Simulation summary

LAK ΔSCF on r2SCAN geometries run on amorphous In-Ga-Zn oxide (In:Ga:Zn = 3:1:2), Ga atom (neighbours O at 1.87, 1.89, 1.91, 1.97 and 2.07 Å; nearest metal Ga at 2.95 Å), defect-free, quenched sample 4 (remark: not checked against measurements; a learned potential made the glass) finished: Ga 2p core-level binding energy shift relative to the Ga average in the defect-free film = -0.30 eV
HSE06 ΔSCF on r2SCAN geometries run on In-Ga-Zn oxide (amorphous, 2:3:1 metal atomic ratio), Ga atom (neighbours O at 1.79, 1.82, 1.88 and 1.96 Å; nearest metal In at 2.93 Å; 3.06 Å from the defect) at an O vacancy (charge +2; the missing O was bonded to 1 In, 1 Ga and 1 Zn; nearest metals In at 2.8 Å, Zn at 2.9 Å, Ga at 3.1 Å, In at 3.3 Å and Ga at 3.5 Å) (remark: not checked against measurements; a learned potential made the glass; includes a lasting rearrangement of the glass; without the cell's charged background, about 0.2 eV higher per unit of positive charge) finished: Ga 2p core-level binding energy shift relative to the Ga average in the defect-free film = 0.51 eV
r2SCAN ΔSCF run on In-Ga-Zn oxide (amorphous, 4:2:3 metal atomic ratio), Ga atom (neighbours O at 1.81, 1.83, 1.84 and 1.90 Å; nearest metal Zn at 3.05 Å), non-defective cell, melt-quench realization 1 (remark: not checked against measurements; a learned potential made the glass) finished: Ga 2p core-level binding energy shift relative to the Ga average in the defect-free film = -0.33 eV
LAK ΔSCF on r2SCAN geometries run on amorphous InGaZnO4 of low density (5.53 g/cm³), Ga atom (neighbours O at 1.82, 1.85 and 1.87 Å; H at 1.60 Å; nearest metal Zn at 2.88 Å; 1.6 Å from the defect) at an O vacancy holding two H (charge +2; as one H on metal and a hydroxyl; the missing O was bonded to 1 In and 2 Ga; nearest metals Ga at 1.7 Å, In at 2.2 Å, Ga at 2.5 Å, Zn at 3.0 Å and Ga at 3.5 Å) (remark: not checked against measurements; a learned potential made the glass; without the cell's charged background, about 0.2 eV higher per unit of positive charge) finished: Ga 2p core-level binding energy shift relative to the Ga average in the defect-free film = 0.12 eV
LAK ΔSCF on r2SCAN geometries run on In-Ga-Zn oxide (amorphous, 1:4:1 metal atomic ratio), Ga atom (neighbours O at 1.79, 1.89, 1.95, 2.04 and 2.18 Å; nearest metal Ga at 2.96 Å; 2.4 Å from the defect) at interstitial H (charge +1; as a hydroxyl; nearest metals Ga at 2.4 Å, Ga at 2.5 Å, Ga at 2.6 Å, Ga at 2.6 Å and In at 2.7 Å) (remark: not checked against measurements; a learned potential made the glass; without the cell's charged background, about 0.2 eV higher per unit of positive charge) finished: Ga 2p core-level binding energy shift relative to the Ga average in the defect-free film = 0.41 eV
r2SCAN ΔSCF run on hexagonal GaN, Ge_N, charge -1, atom: Ga with 3 N at 1.96 Å and 1 Ge at 2.21 Å, 2.2 Å from the defect (remark: such values missed their lab check, which had only other elements) finished: binding-energy shift of the Ga 2p photoemission peak from its position in the defect-free material = -0.96 eV, initial-state Ga 2p binding-energy shift with respect to the pristine crystal = -0.64 eV, screening contribution to the Ga 2p binding-energy shift with respect to the pristine crystal = -0.32 eV
HSE06 ΔSCF on r2SCAN geometries run on Ga2O3 in the amorphous state, Ga atom (with a share of the trapped electrons; neighbours O at 1.91, 1.93 and 1.95 Å; nearest metal Ga at 2.45 Å; 1.14 Å from the defect) at an O vacancy holding one H (charge -1; as H on metal; the missing O was bonded to 3 Ga; nearest metals Ga at 1.1 Å, Ga at 1.6 Å, Ga at 2.5 Å, Ga at 3.1 Å and Ga at 3.4 Å) (remark: not checked against measurements; a learned potential made the glass; metals trap two of the electrons, and in HSE06 such forms are almost never as stable as charge +1; without the cell's charged background, about 0.2 eV higher per unit of positive charge) finished: Ga 2p core-level binding energy shift relative to the Ga average in the defect-free film = -0.12 eV
LAK ΔSCF on r2SCAN geometries run on amorphous In-Ga-O with In:Ga = 3:1, Ga atom (neighbours O at 1.85, 1.85 and 1.89 Å; H at 1.65 Å; nearest metal In at 3.33 Å; 1.65 Å from the defect) at an O vacancy holding one H (charge -1; as H on metal; the missing O was bonded to 2 In and 1 Ga; nearest metals In at 2.0 Å, In at 2.0 Å, In at 3.4 Å, In at 3.4 Å and In at 3.5 Å) (remark: not checked against measurements; a learned potential made the glass; metals trap two of the electrons, and in HSE06 such forms are almost never as stable as charge +1; without the cell's charged background, about 0.2 eV higher per unit of positive charge) finished: Ga 2p core-level binding energy shift relative to the Ga average in the defect-free film = -0.01 eV